DFT results

r2SCAN+rVV10 gives CaCuScTe3 (space group Pnma) an occupation n_3d per Cu atom of 9.8, a barycentre of the filled part of the Cu 3d band referenced to the valence band edge Ev of -2.68 eV, an occupation n_3d per Sc atom of 1.7, a barycentre of the filled part of the Sc 3d band referenced to the valence band edge Ev of -2.75 eV, an occupation n_5s per Te atom of 1.8 and a barycentre of the filled part of the Te 5s band referenced to the valence band edge Ev of -11.48 eV.